DFT results

| formula | symmetry | case | theory | mean outward shift of the defect site's first shell of neighbours [Å] | largest shift of a host atom [Å] |
|---|---|---|---|---|---|
| Ca2MgNi4Sb3 (calcium magnesium nickel antimonide) | P-4m2 | neutral V(Sb) (5-fold site), 30-atom supercell | r2SCAN | -0.706 | 2.089 |
| Ba6 N2 P1 | P-1 | neutral V(Ba) (next to 2 N and 1 P), 36-atom supercell | r2SCAN | 0.413 | 0.526 |
| W3Mo3Ru7 | R3m | neutral Mo vacancy (next to 2 Mo and 6 Ru), 52-atom cell | r2SCAN | -0.068 | 0.268 |
| In4Ga3AlAs8 | Pm | neutral In vacancy (site 3 of 4), 32-atom cell | r2SCAN | -0.237 | 0.415 |
| Al1 In1 N1 Sb1 | P3m1 | neutral Al(In), 36-atom supercell | r2SCAN | -0.316 | 0.321 |
| Zr4O | R-3 | neutral O vacancy (site 1 of 2), 30-atom cell | r2SCAN | 0.014 | 0.042 |
| LaMn2Al2C (lanthanum manganese aluminum carbide) | P4/mmm | neutral C(Al), 24-atom supercell | r2SCAN | -0.130 | 0.164 |
| Sc2Rh5CuB2 | P4/mbm | neutral Sc-on-Rh antisite (4-fold site), 40-atom cell | r2SCAN | 0.123 | 0.127 |
| CuRhF6 (copper rhodium fluoride) | P-31c | neutral Rh(Cu), 48-atom supercell | r2SCAN | 0.031 | 0.065 |
| Rh3S8 | R-3 | neutral S vacancy (3-fold site), 33-atom cell | r2SCAN | -0.015 | 0.205 |
| Mo1 S3 Se1 V1 | Pmm2 | neutral v(V) (next to 2 S and 4 Se), 24-atom supercell | r2SCAN+D3(BJ) | 0.067 | 0.118 |
| WAs2 | C2/m | neutral As-on-W antisite, 36-atom cell | r2SCAN | 0.082 | 0.188 |